DFT results

Crystal  Space group  System  Theory  Result
Pd4Si  P4/nmm  +2.4% shear strain between [100] and [001]  r2SCAN  mean distance to the nearest neighbour 2.473 Å; shortest distance from Pd to its first shell of neighbours 2.367 Å; longest distance from Pd to its first shell of neighbours 2.858 Å
FeZn2  I4/mmm  spins up-up-down  PBEsol  mean distance to the nearest neighbour 2.573 Å
Al2As5In3  R3m  on the lattice of In3Al2Sb5  r2SCAN  mean distance to the nearest neighbour 2.714 Å; mean distance from the As site to its 4 nearest neighbours 2.775 Å
AgCoSn2  P-3m1  on the lattice of CoCuSn2  r2SCAN  mean distance to the nearest neighbour 2.532 Å; mean distance from the Ag site to its 8 nearest neighbours 2.704 Å
BaPtSi  P2_13  on the lattice of BaRhSi  r2SCAN  mean distance to the nearest neighbour 2.624 Å; mean distance from the Pt site to its 3 nearest neighbours 2.381 Å
N2O (dinitrogen monoxide)  Pnma  +3.38% shear strain between [001] and [100]  HSE06+D3  mean distance to the nearest neighbour 1.146 Å; shortest distance from N to its first shell of neighbours 1.124 Å; longest distance from N to its first shell of neighbours 1.188 Å
As2La8S3Sb3  C2/m  +1% uniaxial strain along [001], other dimensions held  r2SCAN  mean distance to the nearest neighbour 3.099 Å; shortest distance from La to its first shell of neighbours 3.057 Å; longest distance from La to its first shell of neighbours 3.206 Å
CuN2Ni7  P4/mmm  on the lattice of Mn7CuN2  r2SCAN  mean distance to the nearest neighbour 2.141 Å; mean distance from the Ni site to its first shell of neighbours 2.381 Å
H4Hg2N2BrCl  Pmm2  +2.4% biaxial strain in the (001) plane, other dimensions held  HSE06  mean distance to the nearest neighbour 1.543 Å; shortest distance from H to its first shell of neighbours 1.023 Å; longest distance from H to its first shell of neighbours 1.023 Å
Al2N2NbV3  P3m1  +3% biaxial strain in the (11-20) plane, other dimensions held  r2SCAN  mean distance to the nearest neighbour 2.241 Å; shortest distance from V to its first shell of neighbours 2.015 Å; longest distance from V to its first shell of neighbours 2.044 Å
O2S3Sb3  I4/mmm  -4.5% biaxial strain in the (001) plane, other dimensions held  r2SCAN+D3(BJ)  mean distance to the nearest neighbour 2.286 Å; shortest distance from Sb to its first shell of neighbours 2.207 Å; longest distance from Sb to its first shell of neighbours 2.594 Å
W2Ga3  P-1  on the lattice of V2Ga3  r2SCAN  mean distance to the nearest neighbour 2.586 Å; mean distance from the W site to its 9 nearest neighbours 2.689 Å
O1-nickel dioxide  P-3m1  +1.12% shear strain between [11-20] and [1-100]  HSE06+D3  mean distance to the nearest neighbour 1.843 Å; shortest distance from Ni to its first shell of neighbours 1.843 Å; longest distance from Ni to its first shell of neighbours 1.850 Å
BC2Ca3Ga3La6  C2/m  on the lattice of Ca3La6BC2Sn3  r2SCAN  mean distance to the nearest neighbour 2.722 Å; mean distance from the Ga site to its 12 nearest neighbours 3.678 Å
Ni2PtSi  I-4m2  on the lattice of PtNi2Ga  r2SCAN  mean distance to the nearest neighbour 2.580 Å; mean distance from the Si site to its 12 nearest neighbours 2.606 Å
Be3MgSe4  P-43m  +3% biaxial strain in the (001) plane, other dimensions held  HSE06  mean distance to the nearest neighbour 2.340 Å; shortest distance from Be to its first shell of neighbours 2.311 Å; longest distance from Be to its first shell of neighbours 2.321 Å
W2S3  P21/m  +1% biaxial strain in the (001) plane, other dimensions held  r2SCAN  mean distance to the nearest neighbour 2.401 Å; shortest distance from W to its first shell of neighbours 2.341 Å; longest distance from W to its first shell of neighbours 2.827 Å
CoAg2Sb8  P-1  on the lattice of CoNi2Sb8  PBEsol  mean distance to the nearest neighbour 2.542 Å; mean distance from the Ag site to its 7 nearest neighbours 2.801 Å
Al4Cu2Ni  Cmmm  on the lattice of IrCu2Al4  r2SCAN  mean distance to the nearest neighbour 2.531 Å; mean distance from the Ni site to its 12 nearest neighbours 2.651 Å
CdHgSe4Sn2  P2/m  on the lattice of MgSn2HgSe4  PBEsol  mean distance to the nearest neighbour 2.854 Å; mean distance from the Cd site to its 6 nearest neighbours 2.825 Å
Cu10Au2In3Bi  Pmmm  on the lattice of Pd10Au2In3Bi  r2SCAN  mean distance to the nearest neighbour 2.795 Å; mean distance from the Cu site to its 12 nearest neighbours 2.870 Å
CoIr3  Imm2  spins up-up-down  PBEsol  mean distance to the nearest neighbour 2.634 Å
NbO8Ti2V  P2/m  +1.5% biaxial strain in the (001) plane, other dimensions held  r2SCAN  mean distance to the nearest neighbour 1.938 Å; shortest distance from V to its first shell of neighbours 2.012 Å; longest distance from V to its first shell of neighbours 2.032 Å
VNi3AlGa  Pmm2  on the lattice of TaNi3AlGa  PBEsol  mean distance to the nearest neighbour 2.523 Å; mean distance from the V site to its 12 nearest neighbours 2.651 Å
MgC2 (magnesium acetylide)  P4_2/mnm  +3% biaxial strain in the (100) plane, other dimensions held  HSE06  mean distance to the nearest neighbour 1.563 Å; shortest distance from C to its first shell of neighbours 1.248 Å; longest distance from C to its first shell of neighbours 1.248 Å
murdochite-type Mg6MnO8  -  +1% uniaxial strain along [001], other dimensions held  PBEsol  mean distance to the nearest neighbour 2.009 Å; shortest distance from O to its first shell of neighbours 1.912 Å; longest distance from O to its first shell of neighbours 2.120 Å
Zr2CdAl  P4/mmm  on the lattice of Zr2ZnAl  PBEsol  mean distance to the nearest neighbour 2.896 Å; mean distance from the Cd site to its 12 nearest neighbours 3.006 Å
Al2S3Te2  C2/m  on the lattice of Ga2Te2S3  HSE06+D3  mean distance to the nearest neighbour 2.431 Å; mean distance from the Al site to its 4 nearest neighbours 2.370 Å
HfZnZr4  P4/mmm  +1.5% biaxial strain in the (100) plane, other dimensions held  r2SCAN  mean distance to the nearest neighbour 3.075 Å; shortest distance from Zn to its first shell of neighbours 2.939 Å; longest distance from Zn to its first shell of neighbours 3.269 Å
FeIr3Ta2  Cmmm  on the lattice of V2FeIr3  r2SCAN  mean distance to the nearest neighbour 2.585 Å; mean distance from the Ta site to its 12 nearest neighbours 2.699 Å
CrO2 (chromium dioxide)  R3m  on the lattice of MoO2  r2SCAN+D3(BJ)  mean distance to the nearest neighbour 1.966 Å; mean distance from the Cr site to its 6 nearest neighbours 1.966 Å
Ni4O8SiSn  F-43m  spins up-up-down-down  PBEsol  mean distance to the nearest neighbour 1.870 Å